First-principles data

SrMo8C9 (R3m), close pair
functional: DFT-r2SCAN
a-axis lattice constant: 8.991 angstrom
unit cell dimension c: 17.04 angstrom
minimum distance between the two strontium atoms: 2.689 angstrom

2H-gallium(II) sulfide, Sn substituting for Ga (Sn(Ga)), 1 in 16
functional: r²SCAN+D3(BJ)
a-axis lattice constant: 3.595 angstrom
unit cell dimension c: 15.54 angstrom
⟨dNN⟩ (dopant site, 4-fold coordination): 2.530 angstrom
lattice volume change on a per-atom basis: 1.075 %